Calculated properties

| crystal | space group | case | functional | remark | result |
|---|---|---|---|---|---|
| BaSrLuAsO<sub>6</sub> | #216 | - | DFT-HSE06 | - | calculated smallest direct gap 5.307 eV |
| 2H delafossite YCuO<sub>2</sub> | - | (0001) plane strained biaxially by -0.5% | BLYP | - | energy relative to the unstrained cell 0.624 meV/atom; mean in-plane stress, positive in tension -0.917 GPa |
| MgRhAgGa | F-43m | - | DFT (LDA) | - | volume 14.6 Å³ per atom |
| CuSn<sub>2</sub> | #225 | - | OFR2 | doubtful | density of states within about 0.2 eV of the Fermi level 0.469 states/eV per atom; mean Fermi velocity 10.96 10⁵ m/s |